Relaxed structures from a DFT study of the reaction Cl(g) + H* → HCl(g) (abstraction by a radical) at a surface Si atom on H-covered 4H-SiC(11-20)

They can include metastable forms and reference structures, such as a clean host or a free molecule. Learned potentials proposed many of the starting structures, and made any amorphous part.

A slab (C40ClH32Si40, net moment 1 μB), relaxed in r2SCAN+rVV10 with the first 32 atoms held:
113
Lattice="10.6518 0 0 0 10.0684 0 0 0 22.5" pbc="T T F"
H 0.185 2.021 6
H 5.511 2.021 6
H 3.736 4.538 6
H 9.062 4.538 6
H 1.59 7.055 6
H 6.916 7.055 6
H 3.365 9.572 6
H 8.691 9.572 6
H 3.172 2.25 6.335
H 8.498 2.25 6.335
H 1.397 4.767 6.335
H 6.723 4.767 6.335
H 3.929 7.284 6.335
H 9.255 7.284 6.335
H 0.379 9.801 6.335
H 5.704 9.801 6.335
Si 2.663 0 7.217
Si 7.989 0 7.217
C 2.663 1.89 7.217
C 7.989 1.89 7.217
Si 0.888 2.517 7.217
Si 6.213 2.517 7.217
C 0.888 4.407 7.217
C 6.213 4.407 7.217
Si 4.438 5.034 7.217
Si 9.764 5.034 7.217
C 4.438 6.924 7.217
C 9.764 6.924 7.217
Si 0.888 7.551 7.217
Si 6.213 7.551 7.217
C 0.888 9.441 7.217
C 6.213 9.441 7.217
Si 5.317 0.006 8.739
Si 10.644 0.003 8.74
C 5.324 1.897 8.745
C 10.649 1.894 8.742
Si 3.553 2.517 8.74
Si 8.879 2.522 8.739
C 3.55 4.399 8.731
C 8.877 4.403 8.743
Si 1.78 5.038 8.74
Si 7.111 5.041 8.739
C 1.777 6.928 8.745
C 7.103 6.932 8.742
Si 3.547 7.554 8.742
Si 8.874 7.558 8.74
C 3.548 9.432 8.745
C 8.873 9.438 8.746
Si 7.985 0.008 10.28
C 2.657 1.874 10.269
C 7.987 1.9 10.276
Si 0.886 2.516 10.28
Si 6.214 2.524 10.281
C 0.873 4.404 10.268
C 6.221 4.411 10.278
Si 4.459 5.046 10.257
Si 9.754 5.04 10.28
C 4.445 6.929 10.279
C 9.765 6.932 10.277
Si 0.889 7.551 10.284
Si 6.214 7.562 10.276
C 0.883 9.435 10.278
C 6.209 9.448 10.275
Si 2.661 10.051 10.285
C 3.454 4.337 11.627
Si 5.321 0.009 11.815
Si 10.645 0.005 11.813
C 5.321 1.902 11.819
C 10.643 1.895 11.816
Si 3.55 2.502 11.809
Si 8.874 2.534 11.812
C 8.861 4.415 11.821
Si 1.76 5.041 11.815
Si 7.086 5.055 11.823
C 1.784 6.922 11.826
C 7.103 6.941 11.809
Si 3.566 7.516 11.837
Si 8.875 7.564 11.811
C 3.558 9.415 11.829
C 8.875 9.447 11.818
Si 2.655 0.007 13.344
Si 7.992 0.039 13.343
C 2.64 1.879 13.318
C 7.963 1.909 13.322
Si 0.89 2.523 13.339
Si 6.204 2.54 13.348
C 0.854 4.385 13.317
Si 9.765 5.053 13.342
C 9.782 6.925 13.32
Si 0.884 7.559 13.344
Si 6.248 7.603 13.337
C 0.91 9.42 13.315
C 6.251 9.454 13.314
C 6.243 4.412 13.384
C 4.485 6.964 13.397
H 3.513 4.383 14.103
Si 4.709 5.238 14.054
H 3.153 2.24 14.216
H 8.473 2.284 14.217
H 6.976 4.622 14.179
H 1.361 4.741 14.223
H 9.277 7.296 14.219
H 3.998 7.506 14.221
H 0.399 9.768 14.222
H 5.734 9.789 14.224
H 6.978 7.132 14.547
H 0.2 2.051 14.576
H 5.508 2.061 14.578
H 9.091 4.593 14.59
H 1.573 7.092 14.583
H 3.335 9.625 14.592
H 8.681 9.642 14.581
Cl 5.033 5.455 16.114
